Calculated properties

Zr5Ga4 (space group P63/mcm), Ge substituting for Ga (8-fold site), 1 in 16 by r²SCAN -> cell parameter a 8.394 Å, cell parameter along the c axis 5.735 Å, average distance from the dopant site to its 8 nearest neighbors 2.732 Å, relative change in volume per atom 0.107 %